a C dangling bond (backed by three Si) near the interface of nitrided SiO2 on 4H-SiC(11-20) (0.8 Å into the 4H-SiC from interface 1) was studied in DFT-HSE06 (remark: one site in one model; one charge is only metastable; this method failed its lab check), where its ε<sub>vert</sub>(+1 → 0) − E<sub>VBM</sub> of 4H-SiC equals 0.06 eV, its lattice relaxation energy following the vertical +1 → 0 transition equals 0.46 eV and its ΔQ between the relaxed geometries of charge states +1 and 0 equals 1.1 amu^½ Å.